Simulation summary

At the rev-vdW-DF2 level, the band of the Si-F stretch of F bonded to Si (4 modes per cell) on amorphous SiO2 with a surface fluorine concentration of 4.1 at./nm² (slab model with a cell area of 1.5 nm²) (remark: not checked against measurements; one small patch, and a learned potential made the glass) shows an infrared intensity I⊥ (per cell, field perpendicular to the surface plane) of 160 km/mol. At the PBEsol level, the band of the Ge-H stretch of GeH bonded to three Si (one mode per cell) at the reacting site before the step Cl* + H* → HCl(g) (at two top atoms that face each other across a trough (Ge-Cl and Ge-H)) on otherwise H-covered Si(110) (1.3 nm² cell) (remark: not checked against measurements) shows an infrared intensity I⊥ (per cell, field perpendicular to the surface plane) of 6.5 km/mol. According to r2SCAN+rVV10, the band of the O-H stretch of weakly hydrogen-bonded OH bonded to two Al (the higher in wavenumber of 2 such; one mode per cell) at the reacting site before the step O-SiMe3* + Al2Me6 → O-Al2Me5* + SiMe4 (earlier: SiMe3(NMe2) binds at O-H and loses NMe2 as HNMe2) on α-Al2O3(0001) (hydroxylated, bridging OH: 15.3 nm⁻²) (slab model with a cell area of 1.4 nm²) (remark: not checked against measurements) has an infrared intensity I⊥ (per cell, field perpendicular to the surface plane) of 58 km/mol. According to rev-vdW-DF2, the band of the skeletal bend at N bonded to two C and Si (mixed with the skeletal bend at Si bonded to two C, N and O; one mode per cell) at the reacting site before the step O-H* + O-SiMe2(NMe2)* → (O)2SiMe2* + HNMe2 (earlier: SiMe2(NMe2)2 binds at O-H and loses NMe2 as HNMe2) on amorphous InGaZnO4 with 6.9 OH/nm² (slab model with a cell area of 1.2 nm²) (remark: not checked against measurements; one small patch, and a learned potential made the glass) has an infrared intensity I⊥ (per cell, field perpendicular to the surface plane) of 5.5 km/mol. According to PBEsol, the band of the scissor of NH2 bonded to Al and Hf (one mode per cell) at the reacting site after the step N-H* + N-Hf(NH2)3* → (N)2Hf(NH2)2* + NH3 (earlier: HfCl4 binds at N-H and loses Cl as HCl, then NH3 replaces the grafted group's Cl with NH2, releasing HCl (three times)) on (NH2 + H)/AlN(10-10) at full coverage (one NH2 atop each surface Al, one H atop each surface N) (slab model with a cell area of 0.9 nm²) (remark: not checked against measurements; the product may have lower forms; rough, from few k-points) has an IR intensity per cell summed over both in-plane directions of 1.6 km/mol. At the r2SCAN+rVV10 level, the band of the C-C stretch of C bonded to two C and two Mo (mixed with the bend of CH bonded to two C and two Mo; C-C stretch of CH bonded to two C and Mo; one mode per cell) at the reacting site after the step C5H5* → C5H4* + H* (earlier: Cp is adsorbed alone) on bare (110)-oriented Mo (slab model with a cell area of 1.1 nm²) (remark: not checked against measurements; the product may have lower forms) shows an infrared intensity I⊥ (per cell, field perpendicular to the surface plane) of 0.0 km/mol. At the PBEsol level, the band of the Hf-O stretch of O bonded to Hf and Si (the higher in wavenumber of 2 such; one mode per cell) at the reacting site after the step O-H* + SiH3(NSi2H6) → O-SiH3* + disilazane on hydroxylated monoclinic HfO2(-111), with 2.3 terminal OH and 2.3 bridging OH per nm² (1.3 nm² cell) (remark: not checked against measurements; the product may have lower forms) shows an infrared intensity I⊥ (per cell, field perpendicular to the surface plane) of 21 km/mol. At the r2SCAN+rVV10 level, the band of the scissor of NH2 bonded to Si (one mode per cell) at the reacting site after the step N-H* + SiMe3(NMe2) → N-SiMe3* + HNMe2 on β-Si3N4(10-10) with 4.5 NH2 and 4.5 NH per nm² (1.3 nm² cell) (remark: not checked against measurements; the product may have lower forms) shows an infrared intensity I⊥ (per cell, field perpendicular to the surface plane) of 7.3 km/mol. According to PBEsol, the band of the Zn-C stretch of CH2 bonded to C and Zn (one mode per cell) at the reacting site after the step ZnEt2 → ZnEt* + Et* on ruthenium(0001) carrying a quarter monolayer of oxygen in hcp hollows, (2×2) (slab model with a cell area of 1.0 nm²) (remark: not checked against measurements; the product may have lower forms) has an infrared intensity I⊥ (per cell, field perpendicular to the surface plane) of 6.3 km/mol.